Simulation summary

At the r2SCAN level, O-site F complexed with Si-site P in sinoite (disilicon dinitride oxide) (charge 0) (remark: such values missed their lab check) shows an initial-state shift in N 1s core-electron binding energy (ΔCEBE) from its perfect-crystal value, for a single atom 1.7 Å from the defect center of 0.28 eV, an initial-state N 1s BE shift vs. pristine bulk (one atom at 1.8 Å from the defect center, lower-valued of 2 distinct environments there) of 0.07 eV, a N 1s BE shift vs. defect-free bulk in the initial-state approximation (single atom 1.8 Å from the defect centre, higher-valued of 2 environments at this distance) of 0.28 eV, an initial-state shift in N 1s core-electron binding energy (ΔCEBE) from its perfect-crystal value, for a single atom 3.8 Å from the defect center of 0.01 eV, an initial-state shift in N 1s core-electron binding energy (ΔCEBE) from its perfect-crystal value, for a single atom 3.9 Å from the defect center of 0.03 eV and an initial-state shift in O 1s core-electron binding energy (ΔCEBE) from its perfect-crystal value, for a single atom 3.9 Å from the defect center of -0.18 eV.

At the r2SCAN level, N on Ga's site in wurtzite GaN (space group P63mc) (charge +2) (remark: such values missed their lab check) shows an initial-state shift in N 1s core-electron binding energy (ΔCEBE) from its perfect-crystal value, for a single atom 0.0 Å from the defect center of 7.61 eV, an initial-state shift in N 1s core-electron binding energy (ΔCEBE) from its perfect-crystal value, for a single atom 1.3 Å from the defect center of 2.86 eV, a mean initial-state N 1s binding energy shift of 2 atoms at 1.4 Å from the defect centre, relative to the pristine crystal of 2.77 eV, an initial-state shift in N 1s core-electron binding energy (ΔCEBE) from its perfect-crystal value, for a single atom 2.7 Å from the defect center of -0.78 eV, an initial-state shift in N 1s core-electron binding energy (ΔCEBE) from its perfect-crystal value, for a single atom 3.2 Å from the defect center of 0.80 eV and a mean initial-state N 1s binding energy shift of 2 atoms at 3.3 Å from the defect centre, relative to the pristine crystal of 0.88 eV.

At the r2SCAN level, N-site Sb in beta-trisilicon tetranitride (charge 0, on the N site with 3 Si at 1.73 to 1.74 Å) (remark: such values missed their lab check) shows an initial-state shift in N 1s core-electron binding energy (ΔCEBE) from its perfect-crystal value, for a single atom 4.7 Å from the defect center of 0.48 eV.

According to r2SCAN, the H interstitial in aluminium nitride (AlN) (charge +1) (remark: such values missed their lab check) has an initial-state shift in N 1s core-electron binding energy (ΔCEBE) from its perfect-crystal value, for a single atom 1.0 Å from the defect center of 1.29 eV, an initial-state shift in N 1s core-electron binding energy (ΔCEBE) from its perfect-crystal value, for a single atom 2.5 Å from the defect center of 0.65 eV, a mean initial-state N 1s binding energy shift of 2 atoms at 2.6 Å from the defect centre, relative to the pristine crystal of 0.65 eV, a mean initial-state N 1s binding energy shift of 6 atoms at 3.2 Å from the defect centre, relative to the pristine crystal of 0.43 eV and an initial-state shift in N 1s core-electron binding energy (ΔCEBE) from its perfect-crystal value, for a single atom 4.1 Å from the defect center of 1.41 eV.